compound	space group	case	functional	result	experimental value
Hf2SnSiO8	I-4m2	Bi substituting for Sn, 1 in 4	PBE	net spin magnetisation per cell 1 μ_B; largest local spin magnetic moment μ_spin 0.177 μ_B	-
MoS₄Ti	Cm	-	r2SCAN+rVV10	density of states N(E) averaged over approximately EF ± 0.4 eV 0.278 states/eV per atom	-
NNbTa(112̄0) surface	P3m1	4.6 Å thick	r2SCAN+SOC	density of states N(E) averaged over approximately EF ± 0.2 eV 0.639 states/eV per atom	-
tungstenite (tungsten disulphide)	P6₃/mmc	-	optB88-vdW	calculated band-gap energy 1.02 eV	band gap 1.3 eV (2H, indirect)
Ca₃MgO₄	Pm3̄m	-	PBE	ΔEf -2.78 eV/atom	-
CdFeBr4	C2/m	-	LDA	density of states N(E) averaged over approximately EF ± 0.2 eV 0.975 states/eV per atom; spin polarisation in the vicinity of the Fermi level -100 %; largest local spin magnetic moment μ_spin 3.354 μ_B	-
CoCuNi(100) surface	C2/m	18.3 Å thick	PBEsol	density of states N(E) averaged over approximately EF ± 0.2 eV 1.035 states/eV per atom; spin polarisation in the vicinity of the Fermi level -68.38 %; largest local spin magnetic moment μ_spin 1.814 μ_B	-
MoO₂Br₂ (molybdenum dioxydibromide)	Cc	ultrathin sheet, 2-layer-thick film	rev-vdW-DF2	CBM depth below vacuum 5.91 eV	-